{"formula": "amorphous In-Ga-Zn oxide (In:Ga:Zn = 10:1:1)", "case": "In atom (bonded to 7 O; to 6 O without the defect; 3.84 Å from the defect) at an O vacancy holding one H (charge +1; as H on metal; the missing O was bonded to 3 In; nearest metals In at 2.1 Å, In at 2.2 Å, In at 2.3 Å, In at 3.5 Å and In at 3.8 Å)", "xc": "r2SCAN meta-GGA", "remark": "such values missed their lab check, which had only other elements; a learned potential made the glass; the sign means little, as η is near 1", "¹¹⁵In nuclear quadrupole coupling constant (C_Q) [MHz]": 134, "quadrupolar asymmetry": 0.98}
{"formula": "SiF(CH₃)₃/Ru(0001)", "xc": "optB88-vdW//rev-vdW-DF2", "remark": "the same calculation in rev-vdW-DF2 missed its lab check", "adsorption energy E_ads (negative = bound) [eV]": -0.58, "ΔE_f [CH₄(g)/SiH₄(g)/HF(g)/H₂(g) reference] [eV]": -1.35}
{"formula": "gaseous SnMe3(NSi2H6)", "case": "name: (disilylamido)trimethyltin", "xc": "ωB97M-V//ωB97X-D3(BJ)", "remark": "the ion is at best metastable", "root-mean-square radius of the excess electron's orbital at the optimized anion geometry [Å]": 2.2}
{"formula": "rock salt AlN with Zn on 12.5% of the cation sites and Si on 12.5% of the cation sites", "case": "stress-free, one quasi-random Al36Zn6Si6N48 cell", "xc": "DFT (PBEsol)", "remark": "the same calculation in r2SCAN+rVV10 missed its lab check", "energy referenced to the wurtzite polymorph [meV per formula unit]": 332.3}
{"formula": "amorphous In-Ga-Zn oxide (In:Ga:Zn = 5:1:6)", "case": "In atom (bonded to 6 O; 3.92 Å from the defect) at an O vacancy (charge 0; the missing O was bonded to 1 In and 3 Zn; nearest metals In at 1.5 Å, Zn at 1.5 Å, Zn at 2.4 Å, Zn at 2.9 Å and In at 3.5 Å)", "xc": "HSE06 on r2SCAN geometries", "remark": "such values missed their lab check, which had only other elements; a learned potential made the glass; it may ionize in a larger cell; the sign means little, as η is near 1", "¹¹⁵In nuclear quadrupole coupling constant (C_Q) [MHz]": -199}
{"formula": "SiC", "sg": "P63mc", "case": "slip by 1/3[1-100] on (0001), in the glide set", "xc": "HSE06 on r2SCAN geometries", "remark": "not checked against measurements", "unstable stacking energy, atoms relaxed only perpendicular to the fault plane [mJ/m²]": 3182, "generalised stacking fault energy at complete slip, with relaxation restricted to the normal direction [mJ/m²]": -35.2}
{"formula": "hydrogenated amorphous silicon nitride (SiN:H) with 20% H (modelled as Si44N62H26)", "case": "reaction Si-N + HF → Si-F + H-N of one molecule with one Si-N bond, at one 1.8 Å bond picked as typical, with the attacked Si bonded to 4 N, and the leaving N to 3 Si at angles of 113° and 140° to the bond", "xc": "r2SCAN on r2SCAN+rVV10 geometries", "remark": "not checked against measurements; the glass is a bond-switching model", "initial-state energy (molecule next to the bond) referenced to the free gas and the bare glass [eV]": -0.09}
{"formula": "a-TiO₂ with an OH site density of 4.1 sites/nm²", "case": "reaction O-H* + Ru(tmm)(CO)3 → O-Ru(CO)3(tmm·H)* (Ru(tmm)(CO)3 = tricarbonyl(trimethylenemethane)ruthenium) at a full inhibitor layer of acetylacetone (enol) (bound by Hacac + OH* → C5H7O2* + H2O; 2.0 per nm²), less one molecule per cell,, 1.46 nm² supercell, gas pressure 10 Pa", "xc": "transition-state theory on r2SCAN+rVV10", "remark": "not checked against measurements; one patch of a glass that a learned potential made; the product can fall back, so it assumes a further step that takes 1 s; with estimated vibrations", "log10(r_net / s⁻¹) per site at 150 °C, competing reactions neglected": -9.1, "log10(r_net / s⁻¹) per site at 250 °C, competing reactions neglected": -10.0, "log10(r_net / s⁻¹) per site at 350 °C, competing reactions neglected": -10.6}
{"formula": "double-layer InSe with no interlayer rotation at the halfway point of the slip between AbbA BccB and AbbA CaaC stacking orders", "case": "in-plane lattice strained +4% along both axes, site letters run upward, cations lowercase and anions uppercase", "xc": "r2SCAN+rVV10", "remark": "not checked against measurements", "E_rel (reference: AbbA BccB stacking) [meV per unit cell]": 25.70, "perpendicular distance between facing atomic planes of neighbouring layers [Å]": 3.193}
{"formula": "OSG network (SiCOH) of composition Si₂₂C₂₂O₃₃H₆₆ with as many CH3 groups as silicon atoms", "case": "reaction Si-O + H2O → Si-OH + H-O of one molecule with one Si-O bond, scission of a representative 1.63 Å bond, with 3 O and 1 C around the attacked silicon and 2 Si subtending 130° at the leaving oxygen", "xc": "transition-state theory on r2SCAN+rVV10", "remark": "not checked against measurements; the glass is a bond-switching model; no tunnelling or back reaction", "log₁₀ A (pre-exponential factor A in s⁻¹, with zero-point correction, 900 °C)": 11.6}
{"formula": "a free-standing (111) film of 5 cation layers cut from polar orthorhombic (Pca21) HfO2", "case": "polar axis c, in-plane lattice relaxed, with areas as cut, with 1 × (OH⁻ added on the positive face and H⁺ added on the negative face) per 45 Å² cell", "xc": "r2SCAN+rVV10", "remark": "not checked against measurements", "relative polar displacement (film center/bulk, along P_bulk) [%]": 106, "magnitude of the in-plane cation–anion polar displacement at the film center [Å]": 0.242, "out-of-plane cation displacement relative to the anions at the slab centre (towards the positive face) [Å]": 0.187}
{"formula": "silicon (100)-(2×1) with a single fluorine on each dimer atom", "case": "etch step (*Si)SiF3 + HF(g) → *SiH + SiF4(g) (HF breaking the last Si-Si back bond; once the site has reacted with 2 F2; Ge in place of one of the site's Si neighbours), 1.18 nm^2 surface supercell", "xc": "RPBE//r2SCAN+rVV10", "remark": "r2SCAN+rVV10 missed its lab check on barriers", "activation energy from the adsorbed state [eV]": 1.34, "energy of the transition state relative to the isolated reactants [eV]": 1.55, "reverse activation energy from the adsorbed products [eV]": 3.31, "E_a,overall (largest rise from any state to a later one, incl. desorption) [eV]": 1.55}
{"formula": "an isolated pair of neutral K and Zr atoms", "case": "lowest electronic state found, spin-unrestricted", "xc": "scalar-relativistic r2SCAN", "net number of unpaired electrons at 0.7 Å": 1, "net number of unpaired electrons at 0.8 Å": 3, "net number of unpaired electrons at 0.9 Å": 3, "net number of unpaired electrons at 1 Å": 3, "net number of unpaired electrons at 1.1 Å": 5, "net number of unpaired electrons at 1.2 Å": 5}
{"formula": "H_i at the (131) twin boundary in TiSi₂ (C54)", "case": "solute loading 2.74 atoms nm⁻², a the shortest axis, c the longest", "xc": "r2SCAN + Landauer transport", "remark": "this method missed its lab check on pure metals' clean boundaries; may not be converged", "increase in resistance-area product over the clean boundary [fΩ m²]": 0.060, "resistance-area product [fΩ m²]": 2.00, "mean electron reflectivity [%]": 55.5, "Landauer G/A [×10¹⁵ S/m²]": 0.2777}
{"formula": "YNi₄B", "sg": "P6/mmm", "case": "r2SCAN-optimized geometry", "xc": "PBEsol + Boltzmann transport with a constant mean free path", "remark": "not checked against measurements", "transverse orbital magnetoresistance Δρ/ρ at Bλ = 100 T nm (averaged over three axes) [%]": 3.0, "transverse orbital magnetoresistance Δρ/ρ at Bλ = 1000 T nm (averaged over three axes) [%]": 58, "orbital magnetoresistance with field parallel to current (average of three axes, B times mean free path = 100 T nm) [%]": 1.6, "orbital magnetoresistance with field parallel to current (average of three axes, B times mean free path = 1000 T nm) [%]": 28}
{"formula": "one Pd atom on free-standing pristine monolayer 1H-MoS2, at 6% biaxial tension", "case": "where it lands", "xc": "r2SCAN+rVV10", "remark": "this method missed its lab check", "distance from the sheet's mid-plane [Å]": 2.68}
{"formula": "cleavage of silicon from surface-bound SiCHCH₂, with CH₂CH and Si both staying adsorbed, on θ-CuAl₂(001) terminated by aluminum", "xc": "RPBE//rev-vdW-DF2", "remark": "not checked against measurements", "ΔE_r (each adsorbed species calculated separately) [eV]": -0.89}
{"formula": "a parallel bilayer of WSi2N4 midway between AbBcBbA BcCaCcB and AbBcBbA CaAbAaC stacking", "case": "sites lettered from the bottom, anions in capitals, in an applied vertical field D/ε0, positive upward, atoms held fixed", "xc": "DFT-LDA", "remark": "not checked against measurements", "energy relative to AbBcBbA BcCaCcB stacking at -2 V/nm [meV per unit cell]": 8.86, "energy relative to AbBcBbA BcCaCcB stacking at -1 V/nm [meV per unit cell]": 9.42, "energy relative to AbBcBbA BcCaCcB stacking at -0.4 V/nm [meV per unit cell]": 9.75, "energy relative to AbBcBbA BcCaCcB stacking at 0 V/nm [meV per unit cell]": 9.97, "energy relative to AbBcBbA BcCaCcB stacking at 0.4 V/nm [meV per unit cell]": 10.19, "energy relative to AbBcBbA BcCaCcB stacking at 1 V/nm [meV per unit cell]": 10.52}
{"formula": "gas-phase protolysis WH2Cp2 + N2H4 → WH(NH2NH)Cp2 + H2", "xc": "r2SCAN-D4//ωB97X-D3(BJ)", "remark": "the same calculation in ωB97M-V missed its lab check on activation energies", "enthalpy of the singlet transition state relative to the separated reactants at 298 K [kJ mol⁻¹]": 233.1}
{"formula": "gas-phase reaction LaCp3 + HF → LaCp2F + CpH", "xc": "ωB97M-V//PBE0-D3(BJ)", "remark": "not checked against measurements; the saddle lies below the separated products; the reactants first form a complex; the barrier from the reactants' complex may be much higher", "ΔH‡ (298 K), one step, relative to separated reactants [kJ mol⁻¹]": -17.3, "single-step Gibbs energy of the transition state relative to separated reactants at 298 K and 1 bar [kJ mol⁻¹]": 21, "single-step Gibbs energy of the transition state relative to separated reactants at 500 K and 1 bar [kJ mol⁻¹]": 48, "single-step Gibbs energy of the transition state relative to separated reactants at 700 K and 1 bar [kJ mol⁻¹]": 75}
{"formula": "isolated system of one neutral cesium atom and one neutral iridium atom", "case": "lowest electronic state found, classical scattering, repulsive part of the potential, vs. center-of-mass energy", "xc": "scalar-relativistic r2SCAN", "remark": "not checked against measurements", "diffusion cross section at 100 eV [Å²]": 5.65, "diffusion cross section at 300 eV [Å²]": 3.82, "diffusion cross section at 1000 eV [Å²]": 2.24, "diffusion cross section at 3000 eV [Å²]": 1.26}
{"formula": "a-Ta₂O₅ with an OH site density of 4.7 sites/nm²", "case": "reaction O-H* + Ru(tmm)(CO)3 → O-Ru(CO)3(tmm·H)* (Ru(tmm)(CO)3 = tricarbonyl(trimethylenemethane)ruthenium) at a full inhibitor layer of acetylacetone (enol) (bound by Hacac + OH* → C5H7O2* + H2O; 3.1 per nm²), less one molecule per cell,, simulation cell cross-section 1.27 nm²", "xc": "rev-vdW-DF2//r2SCAN+rVV10", "remark": "not checked against measurements; one patch of a glass that a learned potential made; the slab has a lower form", "apparent barrier (transition state vs. separated reactants) [eV]": 0.52, "activation barrier from the adsorbed state [eV]": 1.29, "transition-state energy difference between the inhibited and uninhibited surfaces (inhibited − uninhibited, each at its best site) [eV]": 0.18, "ΔE_r for forming the adsorbed products from the non-interacting reactants [eV]": -0.29}
{"formula": "Al(CH₃)Cl₂/Mo(321)", "xc": "detailed balance with unit sticking on rev-vdW-DF2", "remark": "this method missed its lab check on binding energies; some starts fell apart, so it may be short-lived", "log₁₀ of the desorption rate coefficient in s⁻¹ at 200 °C": -14.9, "log₁₀ of the desorption rate coefficient in s⁻¹ at 300 °C": -9.2, "log₁₀ of the desorption rate coefficient in s⁻¹ at 400 °C": -5.3}
{"formula": "CaSn₃", "sg": "Pm3̄m", "case": "r2SCAN-optimized geometry", "xc": "r2SCAN meta-GGA", "remark": "the lattice has imaginary phonons at 295 K in one or more functionals", "ρλ at constant λ [×10⁻¹⁶ Ω m²]": 20.0}